First-principles data

Calculations on SrCaZn₂Ga₂ (space group P3̄m1, #164) (no spin) with r²SCAN yield a modulus of rigidity (G) of 38 GPa and a Young's modulus E of 91 GPa.
Calculations on BaCd₂P₂ (space group P3̄m1, #164) with r²SCAN yield a modulus of rigidity (G) of 35 GPa and a Young's modulus E of 87 GPa.
Calculations on CaAl₂O₄ (space group Cmcm, #63) with r²SCAN yield a modulus of rigidity (G) of 122 GPa and a Young's modulus E of 304 GPa.
Calculations on YbCuAs (space group P6̄2m, #189) with r²SCAN yield a modulus of rigidity (G) of 44 GPa and a Young's modulus E of 112 GPa.
Calculations on Cu₆GaGe (space group Pmm2, #25) with r²SCAN yield a modulus of rigidity (G) of 54 GPa and a Young's modulus E of 145 GPa.
With PBE, we obtain for HoPd₂Ge (space group Pnma, #62) a modulus of rigidity (G) of 43.8 GPa and a Young's modulus E of 117 GPa.
Calculations on YMg₂Ag₃ (space group P3̄m1, #164) with r²SCAN yield a modulus of rigidity (G) of 26 GPa and a Young's modulus E of 69 GPa.
With r2SCAN+rVV10, we obtain for CaIn₂P₂ (space group P6₃/mmc, #194) a modulus of rigidity (G) of 40 GPa and a Young's modulus E of 99 GPa.
With r²SCAN, we obtain for LiAlO₂ (space group I4₁/amd, #141) a modulus of rigidity (G) of 142.5 GPa and a Young's modulus E of 335 GPa.
With r²SCAN, we obtain for LaIr₂GaSn (space group P4/nmm, #129) a modulus of rigidity (G) of 37 GPa and a Young's modulus E of 103 GPa.
Calculations on Y₂Ni₂Al (space group Immm, #71) with r²SCAN yield a modulus of rigidity (G) of 38 GPa and a Young's modulus E of 100 GPa.
With r²SCAN, we obtain for MgMnSe₂ (space group P4̄m2, #115) a modulus of rigidity (G) of 16 GPa and a Young's modulus E of 44 GPa.
Calculations on Cu2CdSnTe4 (space group I-42m) with r²SCAN yield a modulus of rigidity (G) of 21 GPa and a Young's modulus E of 54 GPa.
Calculations on SmReB₂ (space group Pnma, #62) with r²SCAN yield a modulus of rigidity (G) of 130.4 GPa and a Young's modulus E of 323 GPa.
With r²SCAN, we obtain for Gd₂CoGa₈ (space group P4/mmm, #123) a modulus of rigidity (G) of 55.9 GPa and a Young's modulus E of 137 GPa.
Calculations on KAuS₂ (space group Pbam, #55) (no spin) with r²SCAN yield a modulus of rigidity (G) of 12 GPa and a Young's modulus E of 32 GPa.
With r2SCAN+rVV10, we obtain for Ba₂ScO₃I (space group P4/nmm, #129) a modulus of rigidity (G) of 30 GPa and a Young's modulus E of 73 GPa.
Calculations on UO₃ (space group P6₃/mmc, #194) (no spin) with r2SCAN+U yield a modulus of rigidity (G) of 50.4 GPa and a Young's modulus E of 138 GPa.
With r²SCAN, we obtain for LiNi₂In (space group Fm3̄m, #225) a modulus of rigidity (G) of 36 GPa and a Young's modulus E of 98 GPa.
With PBE, we obtain for NdRu₂SiC (space group Cmcm, #63) a modulus of rigidity (G) of 79 GPa and a Young's modulus E of 206 GPa.
With r2SCAN+rVV10, we obtain for Ba6PbSn2 (space group P-62m) a modulus of rigidity (G) of 12 GPa and a Young's modulus E of 32 GPa.
Calculations on HoHg2 (space group P6/mmm) with PBE yield a modulus of rigidity (G) of 28.7 GPa and a Young's modulus E of 75 GPa.
With r2SCAN+rVV10, we obtain for cubic Cs₃Sb a modulus of rigidity (G) of 6 GPa and a Young's modulus E of 15 GPa.
Calculations on half-Heusler TiRhBi with r²SCAN yield a modulus of rigidity (G) of 46 GPa and a Young's modulus E of 124 GPa.